DFT results

formula; symmetry; case; functional; remark; result
tetragonal CaScAl6; P4/mmm; (001) plane strained biaxially by -3%; DFT (PBEsol); -; "electronic DOS in a window of about ±0.2 eV centered on the Fermi energy 0.345 states/eV per atom; strain-induced change in total energy 20.09 meV per atom; avg. in-plane stress (+ = tension) -6.149 GPa"
monoclinic Zr3Pt2Si4; C2/m; -; r2SCAN meta-GGA; -; electronic DOS in a window of about ±0.2 eV centered on the Fermi energy 0.275 states/eV per atom
tetragonal Nb4W; I4/m; -; WC; -; electronic DOS in a window of about ±0.2 eV centered on the Fermi energy 1.179 states/eV per atom
orthorhombic Sc3Pb7; Cmmm; in the unit cell of Gd3Pb7; DFT (PBEsol); -; electronic DOS in a window of about ±0.2 eV centered on the Fermi energy 0.600 states/eV per atom
orthorhombic TiPd3; Pmmn; -; revTPSS; -; electronic DOS in a window of about ±0.2 eV centered on the Fermi energy 0.489 states/eV per atom
trigonal HfTi2Te6; P-31m; (0001) plane strained biaxially by +2.4%; r2SCAN+rVV10; doubtful: the average over energy may be far from the value at the Fermi level itself, and can even change the other way; electronic DOS in a window of about ±0.2 eV centered on the Fermi energy 0.428 states/eV per atom
BaAgCu2; R-3m; -; LDA+SOC; -; "electronic DOS in a window of about ±0.2 eV centered on the Fermi energy 0.460 states/eV per atom; average v_F 4.974 10⁵ m/s"
tetragonal Ta4Ru; I4/m; -; DFT (PBEsol); -; "electronic DOS in a window of about ±0.2 eV centered on the Fermi energy 0.629 states/eV per atom; G_VRH 83.19 GPa; Young's modulus (Voigt–Reuss–Hill average) 223.3 GPa; elastic stiffness constant C11 331.9 GPa; elastic stiffness constant C12 171.5 GPa; elastic stiffness constant C13 192.9 GPa"
LaO2; Fm-3m; -; DFT (PBEsol); -; "electronic DOS in a window of about ±0.2 eV centered on the Fermi energy 1.787 states/eV per atom; average v_F 1.738 10⁵ m/s"
rhombohedral nickel ditelluride; R-3m; -; vdW-DF3-opt2; -; "electronic DOS in a window of about ±0.2 eV centered on the Fermi energy 0.641 states/eV per atom; average v_F 4.607 10⁵ m/s"
orthorhombic Mg2Cd3InCu2; C222; -; DFT (PBEsol); -; electronic DOS in a window of about ±0.2 eV centered on the Fermi energy 0.326 states/eV per atom
tetragonal BaRhIrSn2; I-4m2; -; SCAN; -; electronic DOS in a window of about ±0.2 eV centered on the Fermi energy 0.352 states/eV per atom